When a 2D slab of cadmium dichloride (space group R3̄m) (1 layer) is calculated with revPBE+D3(BJ), the cleavage energy is 0.28 J/m2.
When YScInAlN₄ (space group Pm) is calculated with GGA-PBEsol, the formation energy is -1.16 eV/atom.
We ran HSE06@PBE on a (100)-oriented Si₂CN₄ surface (space group Aea2) (11.0 Å film) and found that its electron affinity is 2.31 eV.
We ran GGA-PBE on Sn_Ga in a sheet of gallium monoselenide (1 in 18) (remark: doubtful: the moment doesn't fit the electron count, so bands are partly filled on this k-mesh) and found that its net spin moment of the cell is 0.500 μB and its largest spin moment on one atom is 0.056 μB.
When Mn substituting for Si (next to 1 Ge and 3 Si) in SiGe (space group R3m) (under +2.4% of biaxial strain in the (0001) plane ({111} on the underlying cubic axes), 25% Mn) is calculated with HSE (remark: doubtful: the moment doesn't fit the electron count, so bands are partly filled on this k-mesh), the calculated gap between filled and empty levels is 0.000 eV, the net spin moment of the cell is 3.37 μB and the largest spin moment on one atom is 3.855 μB.
We ran GGA-PBE on Nb₃Co₃Ge₂Si (space group P6̄2m) and found that its spin polarisation near the Fermi level is -2.20 % and its largest spin moment on one atom is 0.451 μB.
When a (100)-oriented α-anhydrous cadmium sulfate surface (space group Pmn2₁) (13.2 Å film) is calculated with PW91, the electron affinity is 4.91 eV.
When Mg₂CdPCl₃ (space group P4/mmm) is calculated with GGA-PBE, the volume is 21.9 Å³/atom.